First-principles data

## YMn3V3Ge6 in P6mm
PET-OMat-S (machine-learned potential) results
bulk modulus K: 136 GPa

## AlRu2Ti in Fm-3m, lattice fixed to that of TiNi2Al
MACE-MPA-0 (machine-learned potential) results
bulk modulus K: 354 GPa

## Ba4KOSb3 in I4/mcm
DFT (PBE) results
bulk modulus K: 25 GPa

## AlAsIn3Sb3 in Pmmm
PET-MAD-S 1.6 (machine-learned potential) results
bulk modulus K: 56 GPa

## As2GeOSi in P21
SevenNet-l3i5 (machine-learned potential) results
remark: doubtful: it relaxed to a cell whose proportions differ from the given one's by over 8%
bulk modulus K: 19 GPa

## AuCu5Sn6 in P-3m1
PET-OMat-S (machine-learned potential) results
bulk modulus K: 72 GPa

## In3P2Sb in I-4m2
SevenNet-l3i5 (machine-learned potential) results
bulk modulus K: 47 GPa

## NaO8Pd6Sc in Pm-3
SevenNet-l3i5 (machine-learned potential) results
bulk modulus K: 147 GPa

## Al2As3B in P3m1
DFT (PBEsol) results
bulk modulus K: 82 GPa

## AlGa2O6Sc in Cm
SevenNet-l3i5 (machine-learned potential) results
bulk modulus K: 150 GPa

## Fe3CoPdCu in Amm2
PET-OMat-S (machine-learned potential) results
bulk modulus K: 145 GPa

## GaIn2N3 in I4/mmm, lattice fixed to that of Sc2GaN3
PET-OMat-S (machine-learned potential) results
bulk modulus K: 251 GPa

## CrCuK4S4 in I222
PET-OMat-S (machine-learned potential) results
bulk modulus K: 26 GPa

## Co3NiSn4 in R3
PET-OMat-S (machine-learned potential) results
bulk modulus K: 116 GPa

## Fe2CoPt in Pmmm
EAM (force field) results
bulk modulus K: 170 GPa

## GaBAs2 in P-4m2, on the lattice of AlBAs2
DFT (PBE) results
bulk modulus K: 86 GPa